First-principles data

Compound, Symmetry, System, expt., Theory, Result
Hf2WSiC4, P3m1, at 2 GPa, -, DFT (r2SCAN), volume 13.6 Å³/atom
lithium bismuth chloride (LiBiCl4), -, isolated sheet, -, DFT (r2SCAN), electron affinity 4.39 eV
rhombohedral scandium cadmium indium oxide (ScCdInO4), R3m, +0.8% biaxial strain in the (0001) plane, -, DFT (PBEsol), strain normal to the (0001) plane -0.666 %
Ti2CAl, R-3m, at 2 GPa, "Ti2CAl (MAX phase, P63/mmc) at ambient pressure: band gap = 0 eV (a metal, no gap)", DFT (PBEsol), calculated band gap 0.00 eV